First-principles data

Task: estimate the r²SCAN result for Al6Cu3Ir in P3m1.
Answer: density of electronic states g(E) within roughly 0.2 eV on either side of the Fermi level 0.162 states/eV per atom

Q: What does r²SCAN give for a (101)-oriented surface of GaNb4Sb2 in I4/mcm (film thickness 8.9 Å)?
A: The density of electronic states g(E) within roughly 0.2 eV on either side of the Fermi level is 0.610 states/eV per atom.

Task: estimate the DFT-LDA result for a two-dimensional (2D) nanosheet of Mo4ReS8Se2 in Cm (1-layer slab) (remark: doubtful: the average over energy may be far from the value at the Fermi level itself, and can even change the other way).
Answer: density of electronic states g(E) within roughly 0.2 eV on either side of the Fermi level 0.570 states/eV per atom

Task: estimate the r²SCAN result for a (11-20)-oriented surface of Mo2Ru3W in P-6m2 (film thickness 8.2 Å).
Answer: density of electronic states g(E) within roughly 0.2 eV on either side of the Fermi level 0.863 states/eV per atom